Computed values

Compound, Functional, Static relative permittivity
chrysoberyl-type BeCr2O4, r2SCAN+U and HSE06, 8.8